Computed values

At the CCSD(T) with measured sublimation enthalpies level, the reaction Pt(acac)2(g) + 2 BH3(g) → Pt(s) + 2 BH2OC(CH3)(CHC(CH3)(O))(g) + H2(g) (acac: acetylacetonate) shows a reaction enthalpy at 298 K of -5.11 eV.
At the CCSD(T) with measured sublimation enthalpies and rev-vdW-DF2's formation energy of the solid level, the reaction Al(C2H5)3(g) + RuO4(g) → RuAl(s) + 3/2 C2H4(g) + 3/2 C2H6(g) + 2 O2(g) shows a reaction enthalpy at 298 K of 0.96 eV.
According to ωB97M-V with measured sublimation enthalpies and rev-vdW-DF2's formation energy of the solid, the reaction 5 Sc(MeCp)3(g) + 9/2 SiCl4(g) → Sc5Si3(s) + 15 cyclo[C(CH2)CHCHCHCH](g) + 3/2 SiCl2(g) + 15 HCl(g) (remark: this method missed its lab check) has a reaction enthalpy at 298 K of 43.56 eV.
According to ωB97M(2) with measured sublimation enthalpies, the conversion of WOCl4(g) + 4/3 NH3(g) to W(s) + 2/3 N2(g) + 1/2 O2(g) + 4 HCl(g) (remark: the same calculation in ωB97M-V missed its lab check) has a reaction enthalpy at 298 K of 4.13 eV.